First-principles data

Si_Hf in an amorphous-HfO2 stack between TaN(001) electrodes carrying 4.8×10¹⁴ additional O per cm² (3.0 angstrom from the electrode's outer atomic plane at interface no. 1, bonding partners 1 N and 6 O, 8.0×10¹³ per square centimetre) was studied in LAK (remark: one site in one model), where its number of Bader electrons that the electrode gains from the defect equals -0.07 and its Bader charge of the Si atom equals 3.34 e.